Simulation summary

According to r2SCAN, orthorhombic Al2 Ni2 Si1 [Pmmn] has a formation energy of -0.54 eV/atom.

At the r2SCAN level, tetragonal Cr1 Rh1 Ti2 [P4/mmm] shows a net magnetic moment of 0.21 μB/atom.